When CrN (I4/mmm) is calculated with PBE (remark: doubtful), the density of states within about 0.4 eV of the Fermi level is 0.577 states/eV per atom.

When CrPCl (P-6m2) (pressure: 2 GPa) is calculated with rev-vdW-DF2, the density of states within about 0.2 eV of the Fermi level is 0.744 states/eV per atom, the spin polarisation near the Fermi level is 75.29 % and the largest spin moment on one atom is 3.656 μB.